Calculated properties

Task: estimate the MS-PBEl result for tetragonal CaIr2Pb7 (I4/mmm, tetragonal) (with the lattice vectors of CaIr2In7).
Answer: density of electronic states g(E) within roughly 0.2 eV on either side of the Fermi level 0.411 states/eV per atom

Task: estimate the TPSS result for orthorhombic Ru3V (Imm2, orthorhombic).
Answer: density of electronic states g(E) within roughly 0.2 eV on either side of the Fermi level 0.809 states/eV per atom and Fermi velocity averaged over the Fermi surface 4.016 10⁵ m/s